With r²SCAN on HSE06 geometries, we obtain for a substitutional hafnium impurity at the aluminum site adjacent to a substitutional titanium impurity at the aluminum site in wurtzite AlN in No. 186 (charge -1, spin 3/2, about C1 symmetry, nucleus: Al with 4 N at 1.82 to 1.91 Å, 3.12 Å from the atom with the most spin) (remark: the ground state is unsure; the isotropic part lacks core polarization) an a_iso(²⁷Al) of 13.4 MHz and a ²⁷Al anisotropic hyperfine constant b (A∥ = a + 2b) of 0.76 MHz.